Formula & Space group & Case & Theory & Remark & Result \\
\hline
Ba2HfSe4 & I4/mmm & (100) surface, 5.1 Å film & GGA-PBEsol & - & ionisation energy 4.77 eV \\
Mo$_3$Cr intermetallic & Pm$\bar{3}$n, no. 223 & cobalt-on-chromium substitution, 1 in 8 & LDA & doubtful: it includes the strain energy of another functional's geometry & ΔE$_{sub}$ -0.16 eV \\
Ba$_6$Ni$_2$S$_3$O$_5$ & C2, no. 5 & - & PET-OMat-S (machine-learned potential) & - & bulk modulus K 45 GPa \\
Sc4RhInGa2 & R-3m & (11-20) surface, 7.1 Å film & GGA-PBEsol & - & WF 3.98 eV \\